Calculations on C<sub>2</sub>Sc<sub>3</sub>Zn (space group P6<sub>3</sub>/mmc) with r²SCAN yield a density of states at the Fermi level of 0.58 per eV per atom. Calculations on Ca2AgSi3 (space group Fddd) with r²SCAN yield a density of states at the Fermi level of 0.17 per eV per atom. Calculations on Au<sub>5</sub>Mg<sub>4</sub>Zr (space group P4/mmm) with r²SCAN yield a density of states at the Fermi level of 0.33 per eV per atom. Calculations on MgVRuIr (space group F-43m) with r²SCAN yield a density of states at the Fermi level of 0.093 per eV per atom. Calculations on Cr<sub>3</sub>Na<sub>2</sub>Se<sub>4</sub>Te<sub>2</sub> (space group C2/m) with r²SCAN yield a density of states at the Fermi level of 0.25 per eV per atom. Calculations on BaLa<sub>3</sub> (space group P4/mmm) with r²SCAN yield a density of states at the Fermi level of 1.03 per eV per atom. Calculations on Ca3PtCu3 (space group C2/m) with r²SCAN yield a density of states at the Fermi level of 0.32 per eV per atom. With r²SCAN, we obtain for GeRh<sub>4</sub>SnZn<sub>2</sub> (space group P4/mmm) a density of states at the Fermi level of 0.30 per eV per atom. Calculations on Ba<sub>2</sub>Pd<sub>5</sub>Sn<sub>4</sub> (space group Fmmm) with r²SCAN yield a density of states at the Fermi level of 0.59 per eV per atom. With r²SCAN, we obtain for In<sub>2</sub>PSr<sub>6</sub> (space group P2<sub>1</sub>/c) a density of states at the Fermi level of 0.30 per eV per atom. With r²SCAN, we obtain for La2Co3Si5 (space group Ibam) a density of states at the Fermi level of 0.52 per eV per atom. Calculations on Ba<sub>2</sub>Ca<sub>6</sub>Rh (space group Fm-3m) with r²SCAN yield a density of states at the Fermi level of 1.05 per eV per atom. With r²SCAN, we obtain for Ir<sub>2</sub>RhY<sub>3</sub> (space group P4/mmm) a density of states at the Fermi level of 0.30 per eV per atom. Calculations on NaCl-type HRh with r²SCAN yield a density of states at the Fermi level of 0.50 per eV per atom. With r²SCAN, we obtain for Cu<sub>2</sub>GeMg (space group Cmcm) a density of states at the Fermi level of 0.33 per eV per atom. With r²SCAN, we obtain for Ca4MgAg5 (space group P4/mmm) a density of states at the Fermi level of 0.62 per eV per atom. Calculations on Al<sub>3</sub>Cu<sub>4</sub>InLa<sub>2</sub> (space group P-4m2) with r²SCAN yield a density of states at the Fermi level of 0.67 per eV per atom. Calculations on Ba<sub>6</sub>Ga<sub>2</sub>Mg (space group Immm) with r²SCAN yield a density of states at the Fermi level of 0.72 per eV per atom. Calculations on Ga<sub>3</sub>NbTi<sub>4</sub> (space group I4/mcm) with r²SCAN yield a density of states at the Fermi level of 0.67 per eV per atom. Calculations on Rb4NaMn3Br12 (space group Im-3m) with r2SCAN+U+rVV10 yield a density of states at the Fermi level of 0.25 per eV per atom. Calculations on Au<sub>2</sub>CuHf (space group Pmmn) with r²SCAN yield a density of states at the Fermi level of 0.40 per eV per atom. Calculations on Sc12Fe6Sn (space group Im-3) with r²SCAN yield a density of states at the Fermi level of 0.85 per eV per atom. With r2SCAN+U, we obtain for CoCr<sub>2</sub>Li<sub>2</sub>O<sub>6</sub> (space group C2/m) a density of states at the Fermi level of 0.22 per eV per atom. With r2SCAN+rVV10, we obtain for V2CTe2 (space group P-3m1) a density of states at the Fermi level of 0.41 per eV per atom.